1. Rh, (11-20) film, about 8 Å thick: DFT-PBE length of lattice vector a 4.386 angstrom, length of lattice vector b 4.724 angstrom, mean NN distance 2.592 angstrom, thickness t measured between outermost atomic centres 6.527 angstrom